Within ωB97M-V/SMD//B3LYP-D4, the first intermediate in the aqueous cleavage of the Si-Si bond of Si(SiH3)F2-SiH3 (a cluster model of silicon) by F⁻ (3 further explicit waters, etchant at 1 mol/L, associative path; at this point: adduct) is found to have a WBI(Si–Si_leaving) of 0.92, an IAO-derived charge of the silicon center of 1.21 e and a charge of the departing Si atom in the intrinsic atomic orbital basis of 0.30 e. the second transition state in the aqueous cleavage of the Si-Si bond of Si(SiH3)(PH2)(OH)-SiH3 (a cluster model of silicon with phosphorus) by HF2⁻ (3 further explicit waters, etchant at 1 mol/L, associative path; at this point: Si-Si breaks and 3 H transfers) was studied in ωB97M-V/SMD//B3LYP-D4, where its WBI(Si–Si_leaving) equals 0.10, its IAO-derived charge of the silicon center equals 1.21 e and its charge of the departing Si atom in the intrinsic atomic orbital basis equals -0.28 e. the first transition state in the aqueous cleavage of the Si-Si bond of Si(OH)3-SiH3 (a cluster model of silicon) by water (3 further explicit waters, in pure water, associative path; at this point: Si-O forms) was studied in ωB97M-V/SMD//B3LYP-D4, where its WBI(Si–Si_leaving) equals 0.90, its IAO-derived charge of the silicon center equals 1.52 e, its charge of the departing Si atom in the intrinsic atomic orbital basis equals 0.29 e and its Wiberg bond order of the Si–O bond being formed equals 0.23. the second transition state in the aqueous oxidation of the Si-Si bond of SiH(SiH3)(OH)-SiH3 (a cluster model of silicon) by HO2⁻ (3 further explicit waters, etchant at 1 mol/L, multistep oxidation; at this point: Si-O forms, Si-Si breaks, O-O breaks and H transfer) was studied in ωB97M-V/SMD//B3LYP-D4, where its WBI(Si–Si_leaving) equals 0.66, its IAO-derived charge of the silicon center equals 0.94 e and its charge of the departing Si atom in the intrinsic atomic orbital basis equals 0.23 e. Within ωB97M-V/SMD//B3LYP-D4, the intermediate in the aqueous oxidation of the Si-Si bond of Si(GeH3)(SiH3)(OH)-SiH3 (a cluster model of SiGe) by H2O2 (3 further explicit waters, etchant at 1 mol/L, multistep oxidation; at this point: adduct) is found to have a WBI(Si–Si_leaving) of 0.92, an IAO-derived charge of the silicon center of 0.73 e and a charge of the departing Si atom in the intrinsic atomic orbital basis of 0.33 e. Within ωB97M-V/SMD//B3LYP-D4, the second transition state in the aqueous oxidation of the Si-Si bond of SiH2(OH)-SiH2CH3 (a cluster model of carbon-doped silicon) by peracetic acid (3 further explicit waters, etchant at 1 mol/L, multistep oxidation; at this point: 2 H transfers) is found to have a WBI(Si–Si_leaving) of 0.95, an IAO-derived charge of the silicon center of 0.82 e and a charge of the departing Si atom in the intrinsic atomic orbital basis of 0.58 e. Within ωB97M-V/SMD//B3LYP-D4, the first transition state in the aqueous cleavage of the Si-Si bond of Si(OH)-Si under the dimer of a nine-atom cage cut from Si(100) and capped with H (a cluster model of silicon) by OH⁻ (3 further explicit waters, etchant at 1 mol/L, associative path; at this point: Si-O forms and H transfer) is found to have a WBI(Si–Si_leaving) of 0.94, an IAO-derived charge of the silicon center of 0.62 e, a charge of the departing Si atom in the intrinsic atomic orbital basis of 0.20 e and a Wiberg bond order of the Si–O bond being formed of 0.13. the transition state in the aqueous cleavage of the Si-Si bond of Si(SiH3)F2-SiH3 (a cluster model of silicon) by HF (1 further explicit water, etchant at 1 mol/L, direct path with no adduct; at this point: Si-F forms, Si-Si breaks and 2 H transfers) was studied in ωB97M-V/SMD//B3LYP-D4, where its WBI(Si–Si_leaving) equals 0.49, its IAO-derived charge of the silicon center equals 1.47 e, its charge of the departing Si atom in the intrinsic atomic orbital basis equals -0.05 e and its Wiberg bond order of the Si–F bond being formed equals 0.59. the second transition state in the aqueous oxidation of the Si-Si bond of SiF2-Si on an edge of a ten-atom cage cut from silicon and capped with H, as on a (100) face (a cluster model of silicon) by peracetic acid (3 further explicit waters, etchant at 1 mol/L, multistep oxidation; at this point: Si-O forms, Si-Si breaks, O-O breaks and H transfer) was studied in ωB97M-V/SMD//B3LYP-D4, where its WBI(Si–Si_leaving) equals 0.72, its IAO-derived charge of the silicon center equals 1.29 e and its charge of the departing Si atom in the intrinsic atomic orbital basis equals -0.01 e. the first transition state in the aqueous cleavage of the Si-Si bond of Si(SiH3)(OH)2-SiH3 (a cluster model of silicon) by F⁻ (3 further explicit waters, etchant at 1 mol/L, associative path; at this point: Si-F forms) was studied in ωB97M-V/SMD//B3LYP-D4, where its WBI(Si–Si_leaving) equals 0.94, its IAO-derived charge of the silicon center equals 1.09 e, its charge of the departing Si atom in the intrinsic atomic orbital basis equals 0.35 e and its Wiberg bond order of the Si–F bond being formed equals 0.15. Within ωB97M-V/SMD//B3LYP-D4, the first transition state in the aqueous cleavage of the Si-Si bond of SiH(NH2)2-SiH3 (a cluster model of silicon-rich nitride) by HF2⁻ (3 further explicit waters, etchant at 1 mol/L, associative path; at this point: Si-F forms) is found to have a WBI(Si–Si_leaving) of 0.96, an IAO-derived charge of the silicon center of 1.07 e, a charge of the departing Si atom in the intrinsic atomic orbital basis of 0.39 e and a Wiberg bond order of the Si–F bond being formed of 0.10. Within ωB97M-V/SMD//B3LYP-D4, the second transition state in the aqueous cleavage of the Si-Si bond of Si(NH2)3-SiH3 (a cluster model of silicon-rich nitride) by HF (3 further explicit waters, etchant at 1 mol/L, associative path; at this point: 2 H transfers) is found to have a WBI(Si–Si_leaving) of 0.88, an IAO-derived charge of the silicon center of 1.39 e and a charge of the departing Si atom in the intrinsic atomic orbital basis of 0.27 e. the second transition state in the aqueous cleavage of the Si-Si bond of Si(OH)F2-SiH3 (a cluster model of silicon) by HF (3 further explicit waters, etchant at 1 mol/L, associative path; at this point: Si-Si breaks) was studied in ωB97M-V/SMD//B3LYP-D4, where its WBI(Si–Si_leaving) equals 0.21, its IAO-derived charge of the silicon center equals 2.04 e and its charge of the departing Si atom in the intrinsic atomic orbital basis equals -0.23 e. Within ωB97M-V/SMD//B3LYP-D4, the second transition state in the aqueous cleavage of the Si-Si bond of Si(GeH3)2(OH)-SiH3 (a cluster model of SiGe) by OH⁻ (3 further explicit waters, etchant at 1 mol/L, associative path; at this point: Si-Si breaks) is found to have a WBI(Si–Si_leaving) of 0.34, an IAO-derived charge of the silicon center of 1.02 e and a charge of the departing Si atom in the intrinsic atomic orbital basis of -0.17 e. Within ωB97M-V/SMD//B3LYP-D4, the intermediate in the aqueous oxidation of the Si-Si bond of Si(OSiH3)(SiH3)2-SiH3 (a cluster model of silicon under its native oxide) by H2O2 (3 further explicit waters, etchant at 1 mol/L, multistep oxidation; at this point: adduct) is found to have a WBI(Si–Si_leaving) of 0.94, an IAO-derived charge of the silicon center of 0.55 e and a charge of the departing Si atom in the intrinsic atomic orbital basis of 0.36 e. the fourth transition state in the aqueous oxidation of the Si-Si bond of SiH(SiH3)F-SiH3 (a cluster model of silicon) by HO2⁻ (3 further explicit waters, etchant at 1 mol/L, multistep oxidation; at this point: Si-O forms, Si-Si breaks, O-O breaks and H transfer) was studied in ωB97M-V/SMD//B3LYP-D4, where its WBI(Si–Si_leaving) equals 0.69, its IAO-derived charge of the silicon center equals 0.93 e and its charge of the departing Si atom in the intrinsic atomic orbital basis equals 0.28 e. Within ωB97M-V/SMD//B3LYP-D4, the first transition state in the aqueous oxidation of the Si-Si bond of Si(SiH3)F2-SiH3 (a cluster model of silicon) by H2O2 (3 further explicit waters, etchant at 1 mol/L, multistep oxidation; at this point: Si-O forms and H transfer) is found to have a WBI(Si–Si_leaving) of 0.91, an IAO-derived charge of the silicon center of 1.15 e, a charge of the departing Si atom in the intrinsic atomic orbital basis of 0.32 e and a Wiberg bond order of the Si–O bond being formed of 0.42. Within ωB97M-V/SMD//B3LYP-D4, Si(OH)3-SiH3 in water (before any attack on the bond shown by the dash) is found to have a WBI(Si–Si_leaving) of 0.90, an IAO-derived charge of the silicon center of 1.56 e, a charge of the departing Si atom in the intrinsic atomic orbital basis of 0.30 e, a HOMO eigenvalue of -10.131 eV and an E_LUMO (possibly a diffuse state) of 0.690 eV. Within ωB97M-V/SMD//B3LYP-D4, the first transition state in the aqueous cleavage of the Si-Si bond of Si(OH)F2-SiH3 (a cluster model of silicon) by OH⁻ (3 further explicit waters, etchant at 1 mol/L, associative path; at this point: Si-O forms and 2 H transfers) is found to have a WBI(Si–Si_leaving) of 0.90, an IAO-derived charge of the silicon center of 1.60 e, a charge of the departing Si atom in the intrinsic atomic orbital basis of 0.30 e and a Wiberg bond order of the Si–O bond being formed of 0.25. the first transition state in the aqueous cleavage of the Si-Si bond of Si(OH)3-SiH3 (a cluster model of silicon) by OH⁻ (no further explicit waters, etchant at 1 mol/L, associative path; at this point: Si-O forms) was studied in ωB97M-V/SMD//B3LYP-D4, where its WBI(Si–Si_leaving) equals 0.89, its IAO-derived charge of the silicon center equals 1.54 e, its charge of the departing Si atom in the intrinsic atomic orbital basis equals 0.28 e and its Wiberg bond order of the Si–O bond being formed equals 0.17. the second transition state in the aqueous cleavage of the Si-Si bond of SiH2(SiH3)-SiH3 (a cluster model of silicon) by HF2⁻ with NH4⁺ (3 further explicit waters, etchant at 1 mol/L, its parts already together, associative path; at this point: Si-Si breaks and H transfer) was studied in ωB97M-V/SMD//B3LYP-D4, where its WBI(Si–Si_leaving) equals 0.67, its IAO-derived charge of the silicon center equals 0.59 e and its charge of the departing Si atom in the intrinsic atomic orbital basis equals 0.06 e. the second transition state in the aqueous cleavage of the Si-Si bond of SiH-Si at a corner of a ten-atom cage cut from silicon and capped with H, as on a (111) face (a cluster model of silicon) by HF2⁻ (3 further explicit waters, etchant at 1 mol/L, associative path; at this point: Si-Si breaks and H transfer) was studied in ωB97M-V/SMD//B3LYP-D4, where its WBI(Si–Si_leaving) equals 0.08, its IAO-derived charge of the silicon center equals 0.69 e and its charge of the departing Si atom in the intrinsic atomic orbital basis equals -0.22 e. Within ωB97M-V/SMD//B3LYP-D4, the transition state in the aqueous cleavage of the Si-Si bond of SiH2(SiH3)-SiH3 (a cluster model of silicon) by water (3 further explicit waters, in pure water, direct path with no adduct; at this point: Si-O forms, Si-Si breaks and 4 H transfers) is found to have a WBI(Si–Si_leaving) of 0.11, an IAO-derived charge of the silicon center of 0.80 e, a charge of the departing Si atom in the intrinsic atomic orbital basis of -0.22 e and a Wiberg bond order of the Si–O bond being formed of 0.67. the first intermediate in the aqueous cleavage of the Si-Si bond of SiH2F-SiH3 (a cluster model of silicon) by water (3 further explicit waters, in pure water, associative path; at this point: adduct) was studied in ωB97M-V/SMD//B3LYP-D4, where its WBI(Si–Si_leaving) equals 0.95, its IAO-derived charge of the silicon center equals 0.93 e, its charge of the departing Si atom in the intrinsic atomic orbital basis equals 0.31 e and its Wiberg bond order of the new Si–O bond equals 0.46.